ZnHfN2 (space group I-42d), neutral Zn on the Hf site (ZnHf), 32-atom cell, from the pure elements by DFT-PBEsol (remark: doubtful) => E_f 6.64 eV